{"compound": "Sr₂Al₇Si", "space_group": "P4̄m2, #115", "system": "neutral strontium self-interstitial, 40-atom cell, from the pure elements", "method": "HSE", "remark": "doubtful: it includes the strain energy of another functional's geometry", "E_form [eV]": 3.81}
{"compound": "InGa2Sb3", "space_group": "Cmc21", "system": "(110) surface, 8.6 Å film", "method": "HISS", "calculated bandgap energy [eV]": 1.64}
{"compound": "CuCoCl₃Br", "space_group": "P1, #1", "method": "GGA-PBEsol", "total magnetic moment per atom [μB/atom]": 0.67}
{"compound": "MnGa₂S₃Te", "space_group": "P1, #1", "system": "zinc dopant on a gallium site (site 1 of 2), 1 in 10", "method": "SOGGA", "total magnetic moment per cell [Bohr magnetons]": 24, "maximum spin magnetic moment on a single atom [Bohr magnetons]": 4.183}
{"compound": "Ag2PdF4", "system": "(010) film, about 9 Å thick (on the ordered crystal's own axes), with Cl for the outermost F", "method": "GGA-PBEsol", "ionization potential [eV]": 5.81}
{"compound": "pilsenite (Bi₄Te₃)", "system": "sulfur dopant on a tellurium site (6-fold site), 1 in 12", "method": "TM", "remark": "doubtful: the k-points may have missed a band edge, or a crossing of bands", "calculated gap between the highest occupied and lowest unoccupied levels [eV]": 0.043}
{"compound": "(100) RbO₄Br surface", "space_group": "Pnma, #62", "system": "9.4 Å film", "method": "GGA-PBEsol", "surface formation energy [J/m²]": 0.16}
{"compound": "(100) Zn₂Ge₃O₈ surface", "space_group": "C2/m, #12", "system": "14.4 Å film", "method": "HSE", "surface formation energy [J/m²]": 0.49}
{"compound": "Pb₃SSe₂", "space_group": "C2/c, #15", "method": "GGA-PBEsol", "average volume per atom [Å³/atom]": 27.5}
{"compound": "silver gallium telluride (AgGaTe₂)", "space_group": "P2₁/c, #14", "system": "(010) face, 4.1 Å film", "method": "HSE", "conduction band minimum below the vacuum level [eV]": 3.30}
{"compound": "InGaSe₂", "space_group": "Pmma, #51", "system": "freestanding sheet, 1 layer", "method": "HSE06+D3", "calculated bandgap energy [eV]": 2.45}
{"compound": "(101̄0) Hf₂Co₃Al surface", "space_group": "P6₃/mmc, #194", "system": "8.7 Å film", "method": "GGA-PBEsol", "avg. NN distance rNN [Å]": 2.473, "slab thickness between the outermost nuclei [Å]": 7.322, "shortest interatomic distance [Å]": 2.250}